Simulation summary

Compound  System  Method  Remark  IR intensity per cell with the field normal to the surface [km/mol]
α-cristobalite SiO2(101) with 4.9 single silanols per nm²  band of the bend of OH bonded to Hf and Si (one mode per cell) at the reacting site before the step O-HfCl3* + glycol → O-HfCl2(OCH2CH2OH)* + HCl (earlier: HfCl4 binds at O-H and loses Cl as HCl), 1.6 nm² cell  rev-vdW-DF2  not checked against measurements  110